formula, symmetry, functional, lightness in the CIE L*a*b* color space, a*, CIELAB yellow-blue coordinate b*, C* value in CIELAB color space
Pd2Te3, R-3c, r2SCAN+rVV10, 83, -3, -2, 3
Sb2Sc2YZr, I4mm, r2SCAN meta-GGA, 69, 4, -1, 4
CaLa2AlN, P4/mmm, r2SCAN+rVV10, 75, 0.00, 3, 3
MgPt3Si, Cm, r2SCAN meta-GGA, 80, 0.00, 3, 3
BiPt2Te3, P-3m1, r2SCAN+rVV10, 81, -1, -1, 1
Al4Ba2PdPt3, P-4m2, r2SCAN meta-GGA, 83, -1, 8, 9
Mo6Ta, I4/mmm, r2SCAN meta-GGA, 82, 1, 1, 2
CaLaSr2Te4, P2/m, r2SCAN+rVV10, 47, -1, -11, 11